Calculated properties

Crystal	Space group	Functional	Result
ordered Ge$_{0.125}$Si$_{0.875}$C	P3m1	r²SCAN	calculated band gap 2.3 eV
La2MoO6	P-31m	PET-OMat-S (machine-learned potential)	elastic constant C44 55.61 GPa; Poisson's ratio (Hill average) 0.367; longitudinal speed of sound in a polycrystal 5.817 km/s; transverse speed of sound in a polycrystal 2.669 km/s; elastic Debye temperature 364.0 K